DFT results

We ran DFT (r2SCAN) on S at the (10-11)[1-210] symmetric tilt grain boundary in hcp Ru (substituting on the most open Ru site, one solute atom per 0.66 nm²) (remark: this method missed its lab check) and found that its solute binding energy relative to a substitutional site in bulk Ru, negative if bound is -0.28 eV.